Task: estimate the r2SCAN with HSE06 band edges result for Mg on Si's site in Ag2MgSiS4 in I-4 (in the growth that favours it most).
Answer: defect formation energy ΔH_D,q (q = +2, E_F = E_V) 3.04 eV, defect formation energy ΔH_D,q (q = +1, E_F = E_V) 2.64 eV, defect formation energy ΔH_D,q (q = 0, E_F = E_V) 2.30 eV, defect formation energy ΔH_D,q (q = -1, E_F = E_V) 3.19 eV and defect formation energy ΔH_D,q (q = -2, E_F = E_V) 4.59 eV

Task: estimate the r2SCAN result for the (010) surface plane of sodium orthoantimonate in P2/c (terminated by Na over Na and 2 O).
Answer: occupied surface-state level above the bulk VBM 0.39 eV and isotropic part of the surface stress tensor (positive for tension) 0.1 N/m

Q: What does HSE06 give for the vacancy-Cl pair (VMo–ClS) in molybdenite (molybdenum(IV) sulfide) in P63/mmc (remark: another spin is within 0.1 eV)?
A: The net magnetic moment of the defect with charge -1 is 0 μB.

Q: What does HSE06 give for the (100) surface plane of Zn3BeSe4 in P-43m (terminated by half a plane of Zn over 2 Se, from the bulk band edges)?
A: The ionization potential (IP) is 5.89 eV.